Simulation summary

Within PBE0-D3(BJ), gaseous H2O2 is found to have a molecular dipole of 1.78 D, a HOMO energy of -8.29 eV, a calculated HOMO-LUMO gap (E_LUMO − E_HOMO) of 7.99 eV, a vibrational energy at 0 K of 71.0 kJ mol⁻¹ and a S⦵ at 298 K of 232 J/(mol K).

a two-atom system of uncharged N and Pb in free space (lowest-lying state found, taken as positive with the positive pole at Pb) was studied in scalar-relativistic r2SCAN, where its dipole moment with the atoms 0.2 Å apart equals 1.41 D, its dipole moment with the atoms 0.25 Å apart equals 1.66 D, its dipole moment with the atoms 0.3 Å apart equals 1.57 D, its dipole moment with the atoms 0.35 Å apart equals 2.91 D, its dipole moment with the atoms 0.4 Å apart equals 3.55 D and its dipole moment with the atoms 0.45 Å apart equals 3.44 D.

an isolated pair of neutral C and Ga atoms (lowest electronic state found, positive if the Ga end is positive) was studied in scalar-relativistic r2SCAN, where its dipole moment with the atoms 0.9 Å apart equals 1.55 D, its dipole moment with the atoms 1 Å apart equals 0.90 D, its dipole moment with the atoms 1.1 Å apart equals 1.36 D, its dipole moment with the atoms 1.2 Å apart equals 1.73 D, its dipole moment with the atoms 1.3 Å apart equals 1.99 D and its dipole moment with the atoms 1.4 Å apart equals 2.16 D.

gaseous MoCp(CO)2(NO) was studied in PBE0-D3(BJ), where its permanent electric dipole moment equals 3.78 D, its HOMO level equals -6.37 eV, its calculated frontier orbital energy gap equals 4.58 eV, its zero-point vibrational correction equals 288.8 kJ mol⁻¹, its standard absolute molar entropy, 298 K equals 442 J/(mol K) and its harmonic ν̃ of the most intense IR band equals 1830 1/cm.

an isolated pair of neutral Mn and Rb atoms (lowest electronic state found, positive if the Rb end is positive) was studied in scalar-relativistic r2SCAN, where its dipole moment with the atoms 0.6 Å apart equals 2.65 D, its dipole moment with the atoms 0.7 Å apart equals 2.25 D, its dipole moment with the atoms 0.8 Å apart equals 0.68 D, its dipole moment with the atoms 0.9 Å apart equals 0.19 D, its dipole moment with the atoms 1 Å apart equals 0.11 D and its dipole moment with the atoms 1.1 Å apart equals -0.54 D.

a two-atom system of uncharged Cr and Cs in free space (lowest-lying state found, taken as positive with the positive pole at Cs) was studied in scalar-relativistic r2SCAN, where its dipole moment with the atoms 2.2 Å apart equals 6.16 D, its dipole moment with the atoms 2.4 Å apart equals 6.25 D, its dipole moment with the atoms 2.6 Å apart equals 6.44 D, its dipole moment with the atoms 2.8 Å apart equals 6.60 D and its dipole moment with the atoms 3 Å apart equals 6.64 D.

gaseous Ti(NMe2)4(PMe3) was studied in PBE0-D3(BJ), where its permanent electric dipole moment equals 2.91 D, its HOMO level equals -5.17 eV, its calculated frontier orbital energy gap equals 4.75 eV, its zero-point vibrational correction equals 1156.2 kJ mol⁻¹, its standard absolute molar entropy, 298 K equals 742 J/(mol K) and its harmonic ν̃ of the most intense IR band equals 2953 1/cm.

a two-atom system of uncharged B and Cl in free space (lowest-lying state found, taken as positive with the positive pole at Cl) was studied in scalar-relativistic r2SCAN, where its dipole moment with the atoms 0.07 Å apart equals 2.80 D, its dipole moment with the atoms 0.1 Å apart equals 3.31 D, its dipole moment with the atoms 0.125 Å apart equals 3.27 D, its dipole moment with the atoms 0.15 Å apart equals 3.28 D, its dipole moment with the atoms 0.2 Å apart equals -4.07 D and its dipole moment with the atoms 0.25 Å apart equals -3.79 D.

Within PBE0-D3(BJ), gaseous Zr(MeCp)Et3 is found to have a permanent electric dipole moment of 0.24 D, a HOMO level of -6.37 eV, a calculated frontier orbital energy gap of 5.73 eV, a zero-point vibrational correction of 792.8 kJ mol⁻¹, a standard absolute molar entropy, 298 K of 573 J/(mol K) and a harmonic ν̃ of the most intense IR band of 3013 1/cm.

gaseous Zr(NMe2)3(OH) was studied in PBE0-D3(BJ), where its permanent electric dipole moment equals 0.52 D, its HOMO level equals -5.89 eV, its calculated frontier orbital energy gap equals 5.56 eV, its zero-point vibrational correction equals 670.1 kJ mol⁻¹, its standard absolute molar entropy, 298 K equals 588 J/(mol K) and its harmonic ν̃ of the most intense IR band equals 2964 1/cm.

gaseous ZnMe(NCO) was studied in PBE0-D3(BJ), where its permanent electric dipole moment equals 3.92 D, its HOMO level equals -8.11 eV, its calculated frontier orbital energy gap equals 7.41 eV, its zero-point vibrational correction equals 128.1 kJ mol⁻¹, its standard absolute molar entropy, 298 K equals 340 J/(mol K) and its harmonic ν̃ of the most intense IR band equals 2379 1/cm.

Within scalar-relativistic r2SCAN, a two-atom system of uncharged Ba and Pt in free space (lowest-lying state found, taken as positive with the positive pole at Pt) is found to have a dipole moment with the atoms 0.9 Å apart of 1.57 D, a dipole moment with the atoms 1 Å apart of -2.04 D, a dipole moment with the atoms 1.1 Å apart of -4.15 D, a dipole moment with the atoms 1.2 Å apart of -5.26 D, a dipole moment with the atoms 1.3 Å apart of -5.86 D and a dipole moment with the atoms 1.4 Å apart of -6.16 D.

gaseous ZnEt(SMe) (name: ethyl(methanethiolato)zinc) was studied in ωB97M-V without VV10//ωB97X-D3(BJ), where its net dipole moment equals 1.79 D.

gaseous Sn(OtBu)4 was studied in PBE0-D3(BJ), where its permanent electric dipole moment equals 0.01 D, its HOMO level equals -7.60 eV, its calculated frontier orbital energy gap equals 6.74 eV, its zero-point vibrational correction equals 1319.0 kJ mol⁻¹, its standard absolute molar entropy, 298 K equals 757 J/(mol K) and its harmonic ν̃ of the most intense IR band equals 976 1/cm.

Within scalar-relativistic r2SCAN, an isolated pair of neutral Cu and In atoms (lowest electronic state found, positive if the In end is positive) is found to have a dipole moment with the atoms 1.3 Å apart of 0.50 D, a dipole moment with the atoms 1.4 Å apart of 0.45 D, a dipole moment with the atoms 1.5 Å apart of 0.33 D, a dipole moment with the atoms 1.6 Å apart of 0.24 D, a dipole moment with the atoms 1.8 Å apart of 0.12 D and a dipole moment with the atoms 2 Å apart of 0.19 D.

a two-atom system of uncharged Ga and Xe in free space (lowest-lying state found, taken as positive with the positive pole at Xe) was studied in scalar-relativistic r2SCAN, where its dipole moment with the atoms 1.3 Å apart equals 4.35 D, its dipole moment with the atoms 1.4 Å apart equals 4.58 D, its dipole moment with the atoms 1.5 Å apart equals 4.73 D, its dipole moment with the atoms 1.6 Å apart equals 4.80 D, its dipole moment with the atoms 1.8 Å apart equals 4.70 D and its dipole moment with the atoms 2 Å apart equals 4.31 D.

gaseous IrHCl3 (name: trichlorohydridoiridium) was studied in ωB97M-V without VV10//ωB97X-D3(BJ), where its net dipole moment equals 0.27 D.

a two-atom system of uncharged B and Xe in free space (lowest-lying state found, taken as positive with the positive pole at Xe) was studied in scalar-relativistic r2SCAN, where its dipole moment with the atoms 1 Å apart equals 0.51 D, its dipole moment with the atoms 1.1 Å apart equals 0.80 D, its dipole moment with the atoms 1.2 Å apart equals 1.22 D, its dipole moment with the atoms 1.3 Å apart equals 1.68 D, its dipole moment with the atoms 1.4 Å apart equals 2.10 D and its dipole moment with the atoms 1.5 Å apart equals 2.46 D.

gaseous InCl3(OH2) was studied in PBE0-D3(BJ), where its permanent electric dipole moment equals 4.02 D, its HOMO level equals -8.99 eV, its calculated frontier orbital energy gap equals 6.83 eV, its zero-point vibrational correction equals 74.2 kJ mol⁻¹, its standard absolute molar entropy, 298 K equals 404 J/(mol K) and its harmonic ν̃ of the most intense IR band equals 489 1/cm.

a two-atom system of uncharged C and Ag in free space (lowest-lying state found, taken as positive with the positive pole at Ag) was studied in scalar-relativistic r2SCAN, where its dipole moment with the atoms 0.15 Å apart equals -0.35 D, its dipole moment with the atoms 0.2 Å apart equals 0.13 D, its dipole moment with the atoms 0.25 Å apart equals 0.29 D, its dipole moment with the atoms 0.3 Å apart equals 0.22 D, its dipole moment with the atoms 0.35 Å apart equals -0.09 D and its dipole moment with the atoms 0.4 Å apart equals -0.60 D.

gaseous Pt(Me-amd)2 (Me-amd: N,N'-dimethylacetamidinato) was studied in PBE0-D3(BJ), where its permanent electric dipole moment equals 0.00 D, its HOMO level equals -4.63 eV, its calculated frontier orbital energy gap equals 4.43 eV, its zero-point vibrational correction equals 690.4 kJ mol⁻¹, its standard absolute molar entropy, 298 K equals 571 J/(mol K) and its harmonic ν̃ of the most intense IR band equals 1628 1/cm.

Within ωB97M-V without VV10//ωB97X-D3(BJ), gaseous W(NtBu)2 (name: bis(tert-butylimido)tungsten) (remark: spin-contaminated) is found to have a net dipole moment of 0.75 D.

gaseous SrMe2 was studied in PBE0-D3(BJ), where its permanent electric dipole moment equals 6.34 D, its HOMO level equals -4.99 eV, its calculated frontier orbital energy gap equals 3.42 eV, its zero-point vibrational correction equals 169.1 kJ mol⁻¹, its standard absolute molar entropy, 298 K equals 352 J/(mol K) and its harmonic ν̃ of the most intense IR band equals 3050 1/cm.

gaseous Hf(CH3)I3 was studied in ωB97X-D3(BJ), where its net dipole moment equals 1.00 D.